DFT results

amorphous In-Ga-Zn-O (In:Ga:Zn = 1:4:1), Ga atom (neighbours O at 1.82, 1.83, 1.85 and 1.88 Å; nearest metal Zn at 2.76 Å; 3.68 Å from the defect) at interstitial H (charge +1; as a hydroxyl; nearest metals Ga at 2.4 Å, Ga at 2.4 Å, Zn at 2.4 Å, Ga at 2.8 Å and Zn at 3.1 Å) by r2SCAN ΔSCF (remark: not checked against measurements; a learned potential made the glass; without the cell's charged background, about 0.2 eV higher per unit of positive charge) → ΔEB(Ga 2p) with respect to the pristine-film Ga average 0.23 eV
Si3N4 on the polar faces of Al0.25Ga0.75N, Ga atom (bonded to 1 H at 1.92 Å and 4 N at 1.96 to 2.02 Å; bonded to the added H; 5.8 Å into the Al0.25Ga0.75N from the interface at the metal face (0001) of Al0.25Ga0.75N) at interstitial H (charge -1; 5.1 Å into the Al0.25Ga0.75N from the interface at the metal face (0001) of Al0.25Ga0.75N) in a stack by PBEsol ΔSCF on HSE06 geometries (remark: atoms' shifts narrowly missed their lab check; one small model of the interface) → Ga 2p binding energy minus its average over interior sites of the Al₀.₂₅Ga₀.₇₅N without the defect -0.64 eV, Ga 2p core-level shift in the initial-state approximation, relative to the average for atoms inside the Al₀.₂₅Ga₀.₇₅N in the absence of the defect -0.65 eV, core-hole screening term in the gallium 2p photoemission shift from the mean line inside the Al₀.₂₅Ga₀.₇₅N before the defect is introduced 0.01 eV